Calculated properties

MgAl₂O₄ spinel [Fd3̄m], Na at the Al position (Na_Al) by HSE06 -> emission width at 300 K (electron capture at charge -1) 0.76 eV
α-quartz GeO₂ [P3₁21], W at the Ge position (W_Ge) by HSE06 -> emission width at 300 K (hole capture at charge +1) 0.83 eV
cubic AlSb (aluminum antimonide) [F4̄3m], Ti interstitial defect (Tiᵢ) by DD-RSH-CAM (remark: a lower state may be missing; a less sure level; this method missed its lab check on levels) -> emission width at 300 K (electron capture at charge +2) 0.19 eV
Si2ON2 [Cmc21], Zn on Si's site by HSE06 -> emission width at 300 K (electron capture at charge -1) 0.76 eV
diamond cubic Si, Mn substitutional (Mn_Si) by HSE06 (remark: this method missed its lab check on levels) -> emission width at 300 K (hole capture at charge -1) 0.21 eV
macedonite (PbTiO₃), Si interstitial defect (Siᵢ) by HSE06 (remark: a lower state may be missing; this method missed its lab check on levels) -> emission width at 300 K (hole capture at charge +3) 0.60 eV
monoclinic Ga₂O₃, vanadium at the Ga position, 4i Wyckoff site, 6 O neighbours, mean distance 2.00 Å by HSE06 (remark: this method missed its lab check on levels) -> emission width at 300 K (hole capture at charge 0) 0.67 eV
wurtzite BeO [P6₃mc], Li interstitial defect (Liᵢ) by HSE06 (remark: a lower state may be missing; this method missed its lab check on levels) -> emission width at 300 K (hole capture at charge 0) 1.26 eV